Calculated properties

Ti$_2$WNi in No. 123 was studied in WC, where its density of states within about 0.2 eV of the Fermi energy equals 0.928 states/eV per atom and its mean Fermi velocity ⟨v$_F$⟩ equals 3.274 10⁵ m/s.

Zr2Nb2Pd in I4/mmm was studied in LDA, where its density of states within about 0.2 eV of the Fermi energy equals 0.939 states/eV per atom.

BaCuZnIn in No. 160 (using the BaPtZnIn cell parameters) was studied in vdW-DF3-opt2, where its density of states within about 0.2 eV of the Fermi energy equals 0.685 states/eV per atom and its mean Fermi velocity ⟨v$_F$⟩ equals 4.194 10⁵ m/s.

Within HISS, Au$_3$BiTe$_4$ in No. 12 is found to have a density of states within about 0.2 eV of the Fermi energy of 0.170 states/eV per atom.

Within HSE06, LaCuIrP$_2$ in No. 119 is found to have a density of states within about 0.2 eV of the Fermi energy of 0.267 states/eV per atom, a Hill shear modulus of 72.92 GPa, a Young's modulus (Voigt–Reuss–Hill average) of 185.6 GPa, a C11 of 231.6 GPa, a C12 of 81.33 GPa and a C13 of 99.50 GPa.

Nb$_3$C$_2$ in No. 12 was studied in SCAN, where its density of states within about 0.2 eV of the Fermi energy equals 0.484 states/eV per atom.

Within SCAN, ZrAgAl2 in P4/mmm is found to have a density of states within about 0.2 eV of the Fermi energy of 0.373 states/eV per atom and a mean Fermi velocity ⟨v$_F$⟩ of 6.064 10⁵ m/s.

Within LDA, eta-Ti$_3$N$_2$ in No. 166 (under 15 GPa pressure) is found to have a density of states within about 0.2 eV of the Fermi energy of 0.487 states/eV per atom.

Within HSE06, EuIr$_3$B$_2$ in No. 191 is found to have a density of states within about 0.2 eV of the Fermi energy of 0.151 states/eV per atom, a spin polarisation in the vicinity of the Fermi level of 19.30 %, a Hill shear modulus of 149.7 GPa, a Young's modulus (Voigt–Reuss–Hill average) of 373.4 GPa, a C11 of 439.5 GPa and a C12 of 150.7 GPa.

Within WC, BaPtGe$_3$ in No. 107 is found to have a density of states within about 0.2 eV of the Fermi energy of 0.348 states/eV per atom.

In3AlSe6 in R3 (+0.75% biaxial strain in the (0001) plane) was studied in LDA, where its density of states within about 0.2 eV of the Fermi energy equals 0.133 states/eV per atom.

ordered GaTe$_{0.5}$Se$_{0.5}$ in No. 99 was studied in OFR2, where its density of states within about 0.2 eV of the Fermi energy equals 0.354 states/eV per atom and its mean Fermi velocity ⟨v$_F$⟩ equals 9.269 10⁵ m/s.

Within PBEsol, Zr$_4$O$_2$SbS in No. 187 (using the Zr$_4$C$_2$SbS cell parameters) is found to have a density of states within about 0.2 eV of the Fermi energy of 0.678 states/eV per atom.

Sr$_2$Rh$_3$Al in No. 166 (using the Ca$_2$Rh$_3$Al cell parameters) was studied in optB88-vdW, where its density of states within about 0.2 eV of the Fermi energy equals 0.397 states/eV per atom.

Within OFR2, Zr$_2$NbCo$_2$ in No. 71 (biaxially strained by +2.4% in the (001) plane) is found to have a density of states within about 0.2 eV of the Fermi energy of 0.873 states/eV per atom.

Zr$_4$CN$_2$ in No. 139 was studied in r2SCAN+SOC, where its density of states within about 0.2 eV of the Fermi energy equals 0.494 states/eV per atom.

Within r2SCAN, PtTe$_5$ in No. 65 (under 1.5 GPa pressure) is found to have a density of states within about 0.2 eV of the Fermi energy of 0.306 states/eV per atom.

D022 ZrAl$_3$ in No. 139 was studied in OFR2, where its density of states within about 0.2 eV of the Fermi energy equals 0.340 states/eV per atom and its mean Fermi velocity ⟨v$_F$⟩ equals 6.004 10⁵ m/s.

Within LDA, Sc$_3$AlO in No. 221 (using the Sc$_3$GaO cell parameters) is found to have a density of states within about 0.2 eV of the Fermi energy of 0.628 states/eV per atom.

Within PBEsol, Sc$_3$Co$_2$Ga in No. 123 (-1.2% [001] uniaxial strain) is found to have a density of states within about 0.2 eV of the Fermi energy of 0.504 states/eV per atom, a spin polarisation in the vicinity of the Fermi level of 24.90 %, a largest single-site spin moment (m$_{max}$) of 0.534 Bohr magnetons, an E$_{strain}$ of 0.653 meV per atom and a σ$_{uniaxial}$ (tensile > 0) of -1.139 GPa.

BaPdAs in No. 187 was studied in r2SCAN, where its density of states within about 0.2 eV of the Fermi energy equals 0.568 states/eV per atom and its mean Fermi velocity ⟨v$_F$⟩ equals 4.856 10⁵ m/s.

Within AM05, ScGe$_2$ in No. 63 (biaxially strained by +2% in the (001) plane) is found to have a density of states within about 0.2 eV of the Fermi energy of 0.436 states/eV per atom.

Within HSE06, NbTi$_3$C$_2$N$_2$ in No. 139 (using the HfTi$_3$C$_2$N$_2$ cell parameters) is found to have a density of states within about 0.2 eV of the Fermi energy of 0.277 states/eV per atom.

Hg$_2$PtCu$_3$ in No. 164 was studied in r2SCAN+SOC, where its density of states within about 0.2 eV of the Fermi energy equals 0.317 states/eV per atom.